Crystal	Method	Shortest distance to an Pt atom at the transition state of the lowest-barrier hop [Å]	Height above the topmost atom of the clean surface at the saddle point of the lowest-barrier hop [Å]	q_Bader(TS), lowest-barrier hop [e]	abs(ms) of the adatom from Hirshfeld partitioning, saddle point of the lowest-barrier hop [μB]
Ga adatom on Pt(100)	r²SCAN+rVV10	2.40	1.98	0.62	0.00